Computed values

Task: estimate the DD-RSH-CAM result for triclinic C34H26 [P-1, no. 2] (at p = 1 GPa).
Answer: calculated Eg (direct) 3.314 eV

Task: estimate the optB88-vdW result for triclinic CH8N4O4Te [P-1, no. 2].
Answer: calculated Eg (direct) 2.865 eV

Task: estimate the GW (G0W0@HSE06) result for rhombohedral GeHfO3 [R3m, no. 160].
Answer: calculated Eg (direct) 5.560 eV

Task: estimate the B3LYP result for tetragonal LaScAl2O6 [P4/mmm, no. 123].
Answer: calculated Eg (direct) 3.995 eV

Task: estimate the GW (G0W0@r2SCAN) result for Pb2SnHf3O9 [Cmmm].
Answer: calculated Eg (direct) 2.891 eV and median of the optical transition energies 6.691 eV

Q: What does r2SCAN0 give for trigonal In2Al4As5Sb [P3m1, no. 156]?
A: The calculated Eg (direct) is 2.102 eV.

Q: What does HSE06 give for Ag2GeSTe2 [Cmc21] (+1.6% uniaxial strain along [100], other dimensions held)?
A: The calculated Eg (direct) is 0.858 eV and the median of the optical transition energies is 3.692 eV.

Q: What does CAM-B3LYP give for monoclinic Cd4S3Te [Pm, no. 6]?
A: The calculated Eg (direct) is 3.842 eV.